Calculated properties

Within DD-PBE0 on HSE06 geometries, W on Si's site in 3C-SiC (F-43m) (3C polytype, charge +1, spin 1/2, about D2d symmetry, nucleus: Si with 4 C at 1.88 to 1.89 Å, 4.36 Å from the atom with the most spin, mean of 4 alike) (remark: the isotropic part lacks core polarization) is found to have an isotropic ²⁹Si hyperfine coupling a of -1.50 MHz and an axial ²⁹Si hyperfine coupling b (A∥ = a + 2b) of -0.20 MHz. Within r2SCAN on HSE06 geometries, S on Si's site next to Se on Si's site in diamond cubic Si (Fd-3m) (charge +1, spin 1/2, about C3v symmetry, nucleus: Si with 3 Si at 2.33 to 2.35 Å and 1 Se at 2.41 Å, 4.77 Å from the atom with the most spin, mean of 3 alike) (remark: probably depends on the cell's size; sensitive to the k-mesh; the isotropic part lacks core polarization) is found to have an isotropic ²⁹Si hyperfine coupling a of -15.2 MHz and an axial ²⁹Si hyperfine coupling b (A∥ = a + 2b) of -4.82 MHz.